Computed values

r2SCAN+rVV10 run on trigonal Hf2VSSe5 (No. 156), at the lattice parameters of Hf2SnSSe5 finished: density of states within about 0.2 eV of the Fermi energy = 0.286 states/eV per atom, spin polarization P close to the Fermi level = 80.94 %, maximum local spin moment = 1.581 μ_B
HSE run on trigonal TaV4CN4 (No. 156) finished: density of states within about 0.2 eV of the Fermi energy = 0.254 states/eV per atom
GGA-PBEsol run on orthorhombic Zr4PdZn (No. 65) finished: density of states within about 0.2 eV of the Fermi energy = 0.624 states/eV per atom, Voigt–Reuss–Hill shear modulus = 39.38 GPa, polycrystalline Young's modulus (Hill) = 106.5 GPa, direction-averaged Drude plasma frequency = 3.223 eV, (ρλ)_avg over directions = 19.27 10⁻¹⁶ Ω m², Poisson's ratio ν_H in the Hill approximation = 0.353
r2SCAN+rVV10 run on hexagonal InN (No. 187) finished: density of states within about 0.2 eV of the Fermi energy = 0.097 states/eV per atom
OFR2 run on Ni2PdIn (P4/mmm) finished: density of states within about 0.2 eV of the Fermi energy = 0.844 states/eV per atom, spin polarization P close to the Fermi level = -58.94 %, maximum local spin moment = 0.346 μ_B
r2SCAN+SOC run on hexagonal SrAgSi (No. 194), at the lattice parameters of SrCuSi (remark: doubtful: the average over energy may be far from the value at the Fermi level itself, and can even change the other way) finished: density of states within about 0.2 eV of the Fermi energy = 0.454 states/eV per atom
HSE run on orthorhombic IrAl7 (No. 65) finished: density of states within about 0.2 eV of the Fermi energy = 0.285 states/eV per atom
r2SCAN-L run on tetragonal Pt2RhAl (No. 123) finished: density of states within about 0.2 eV of the Fermi energy = 0.725 states/eV per atom, mean Fermi speed = 4.713 10⁵ m/s
r2SCAN+SOC run on monoclinic ordered WGe0.5Si1.5 (No. 8) finished: density of states within about 0.2 eV of the Fermi energy = 0.082 states/eV per atom
GGA-PBEsol run on La3As2Bi (P-3m1) finished: density of states within about 0.2 eV of the Fermi energy = 0.219 states/eV per atom, Voigt–Reuss–Hill shear modulus = 35.06 GPa, polycrystalline Young's modulus (Hill) = 89.02 GPa, elastic stiffness constant C11 = 106.7 GPa, elastic stiffness constant C12 = 35.07 GPa, elastic stiffness constant C13 = 50.06 GPa
HSE run on trigonal PtPbPO6 (No. 149), at the lattice parameters of PtPbAsO6 finished: density of states within about 0.2 eV of the Fermi energy = 0.306 states/eV per atom
MS2 run on tetragonal TaRuAl (No. 107), at the lattice parameters of MoRuAl finished: density of states within about 0.2 eV of the Fermi energy = 0.620 states/eV per atom, mean Fermi speed = 3.181 10⁵ m/s
HSE run on rhombohedral SrSi (No. 166), at the lattice parameters of SrAl finished: density of states within about 0.2 eV of the Fermi energy = 0.681 states/eV per atom, mean Fermi speed = 5.126 10⁵ m/s
GGA-PBEsol run on cubic MgY3O (No. 221) (remark: doubtful) finished: density of states within about 0.2 eV of the Fermi energy = 0.672 states/eV per atom
r2SCAN+SOC run on cubic LaPtCu4 (No. 216) finished: density of states within about 0.2 eV of the Fermi energy = 0.542 states/eV per atom
r2SCAN+rVV10 run on trigonal Hf2ZrS3Te3 (No. 156) finished: density of states within about 0.2 eV of the Fermi energy = 0.213 states/eV per atom, Voigt–Reuss–Hill shear modulus = 21.41 GPa, polycrystalline Young's modulus (Hill) = 52.33 GPa, elastic stiffness constant C11 = 102.8 GPa, elastic stiffness constant C12 = 20.13 GPa, elastic stiffness constant C13 = 10.20 GPa
r²SCAN run on tetragonal Sn2CGe (No. 115) finished: density of states within about 0.2 eV of the Fermi energy = 0.044 states/eV per atom
LDA run on cubic MgCuIn (No. 216) finished: density of states within about 0.2 eV of the Fermi energy = 0.383 states/eV per atom, mean Fermi speed = 10.96 10⁵ m/s, Voigt–Reuss–Hill shear modulus = 28.67 GPa, polycrystalline Young's modulus (Hill) = 75.86 GPa, elastic stiffness constant C11 = 114.6 GPa, elastic stiffness constant C12 = 49.89 GPa
r²SCAN run on rhombohedral PtAl4 (No. 166), at the lattice parameters of NiAl4 finished: density of states within about 0.2 eV of the Fermi energy = 0.334 states/eV per atom
r²SCAN run on orthorhombic ordered W0.5Mo0.5Co (No. 65) finished: density of states within about 0.2 eV of the Fermi energy = 0.555 states/eV per atom, direction-averaged Drude plasma frequency = 6.569 eV, (ρλ)_avg over directions = 7.582 10⁻¹⁶ Ω m²
r²SCAN run on tetragonal Hf2MnRh (No. 123) finished: density of states within about 0.2 eV of the Fermi energy = 0.223 states/eV per atom, Voigt–Reuss–Hill shear modulus = 87.27 GPa, polycrystalline Young's modulus (Hill) = 226.9 GPa, elastic stiffness constant C11 = 342.4 GPa, elastic stiffness constant C12 = 111.2 GPa, elastic stiffness constant C13 = 110.9 GPa
rSCAN run on rhombohedral HfNbC2 (No. 166), +2% isotropic strain within the (11-20) plane (remark: doubtful: the average over energy may be far from the value at the Fermi level itself, and can even change the other way) finished: density of states within about 0.2 eV of the Fermi energy = 0.323 states/eV per atom
LDA run on LaCaSi4 (P-3m1), on the lattice of SrCaSi4 finished: density of states within about 0.2 eV of the Fermi energy = 0.354 states/eV per atom
HSE run on tetragonal VMn2 (No. 139) finished: density of states within about 0.2 eV of the Fermi energy = 0.768 states/eV per atom, mean Fermi speed = 3.896 10⁵ m/s